1. TiC in Fm-3m, interstitial Pd: r²SCAN (remark: not checked against measurements; it pushes an atom of C off its site) solution energy (against bulk Pd) 6.58 eV
2. cubic WN in No. 221, Ga on the W site: PBEsol on r2SCAN geometries (remark: not checked against measurements) solution energy (against bulk Ga and bulk W) 2.73 eV
3. orthorhombic ZrSi2 in No. 63, Hf on the Zr site, rich limits set by the pure elements or spontaneous vacancies, ignoring other compounds: optB86b-vdW on r2SCAN geometries (remark: not checked against measurements) solution energy (Zr-rich, Hf from bulk Hf) 0.31 eV, solution energy (Si-rich, Hf from bulk Hf) -1.70 eV
4. orthorhombic TiSi2 in No. 70, K on the Si site, rich limits set by the pure elements or spontaneous vacancies, ignoring other compounds: optB86b-vdW on r2SCAN geometries (remark: not checked against measurements) solution energy (Ti-rich, K from bulk K) 4.37 eV, solution energy (Si-rich, K from bulk K) 5.19 eV
5. trigonal Ni2Al3 in No. 164, Sc on the Ni site, rich limits set by the pure elements or spontaneous vacancies, ignoring other compounds: PBEsol on r2SCAN geometries (remark: not checked against measurements; may not be converged with the cell's size) solution energy (Ni-rich, Sc from bulk Sc) 3.31 eV, solution energy (Al-rich, Sc from bulk Sc) 1.76 eV
6. amorphous La2Si2O7, one H2 molecule, at one cell's lowest site, centred 2.95 Å from the nearest atom of the undisturbed glass, closest contact H to O 2.68 Å: rev-vdW-DF2 on r2SCAN+rVV10 geometries (remark: not checked against measurements; a learned potential made the glass) solution energy (from the free gas, negative if bound) -0.21 eV
7. trigonal V2N in No. 162, Pd interstitial defect: optB86b-vdW on r2SCAN geometries (remark: not checked against measurements) solution energy (against bulk Pd) 4.97 eV
8. NiSi2 in Fm-3m, interstitial Fe: r²SCAN (remark: not checked against measurements; it pushes an atom of Ni off its site) solution energy (against bulk Fe) 0.51 eV
9. trigonal Ta2C in No. 164, Cd on the C site, rich limits set by the pure elements or spontaneous vacancies, ignoring other compounds: r²SCAN (remark: not checked against measurements) solution energy (Ta-rich, Cd from bulk Cd) 7.64 eV, solution energy (C-rich, Cd from bulk Cd) 9.83 eV
10. Ge interstitial in a-Mo2C, relaxed from the largest voids, mean over sites: r²SCAN (remark: not checked against measurements; a learned potential made the glass) solution energy (against bulk Ge) 1.18 eV
11. Mo2C in Pbcn, interstitial Ag: PBEsol on r2SCAN geometries (remark: not checked against measurements) solution energy (against bulk Ag) 6.85 eV
12. Nb2N in P-31m, O trapped at a vacancy of Nb, O next to 5 Nb and 2 N, including the vacancy's formation, O taken from H2O with release of H2, removed Nb referred to the pure element: PBEsol on rescaled r2SCAN geometries (remark: not checked against measurements) solution energy (without zero-point energy) 2.02 eV, solution energy (with zero-point energy from r2SCAN) 1.81 eV
13. orthorhombic Ni2Si in No. 62, Ga interstitial defect: r²SCAN (remark: not checked against measurements; it pushes an atom of Si off its site) solution energy (against bulk Ga) 3.67 eV
14. orthorhombic MoN in No. 62, Fe on the Mo site, rich limits set by the pure elements or spontaneous vacancies, ignoring other compounds: RPBE on r2SCAN geometries (remark: not checked against measurements; the perfect host can distort, which makes this less sure) solution energy (Mo-rich, Fe from bulk Fe) 0.98 eV, solution energy (N-rich, Fe from bulk Fe) 0.54 eV
15. RhAl in Pm-3m, Zr on Al's site, rich limits set by the pure elements or spontaneous vacancies, ignoring other compounds: PBEsol on r2SCAN geometries (remark: not checked against measurements) solution energy (Rh-rich, Zr from bulk Zr) -1.19 eV, solution energy (Al-rich, Zr from bulk Zr) 0.74 eV
16. MgAl2O4 (amorphous), one Ne atom, at one cell's lowest site, centred 2.46 Å from the nearest atom of the undisturbed glass, closest contact Ne to O 2.58 Å: r2SCAN+rVV10 (remark: not checked against measurements; a learned potential made the glass) solution energy (from the free gas, negative if bound) 0.27 eV, zero-point correction to the solution energy 0.03 eV